According to HSE06, a (11-20)-oriented trigonal Be1 Cd1 Hg1 S3 surface [P3m1] (3.9 Å film) has an E_surf of 0.10 J/m^2.